3C-silicon carbide (F-43m), Ba substituting for Si, charge state +2, 4 unpaired electrons, free-carrier scattering neglected, defect concentration 1 × 10²⁰ cm⁻³ by r2SCAN + T-matrix and Boltzmann transport (remark: this method missed its lab check on dopants that give free carriers; leaves out scattering by the defect's spin or reorientation) -> mean inverse phonon lifetime at 2 THz from the defect mass difference alone 1.4 ns⁻¹, mean inverse phonon lifetime at 3 THz from the defect mass difference alone 12 ns⁻¹, mean inverse phonon lifetime at 4 THz from the defect mass difference alone 110 ns⁻¹, mean inverse phonon lifetime at 6 THz from the defect mass difference alone 240 ns⁻¹, mean inverse phonon lifetime at 8 THz from the defect mass difference alone 75 ns⁻¹, mean inverse phonon lifetime at 12 THz from the defect mass difference alone 60 ns⁻¹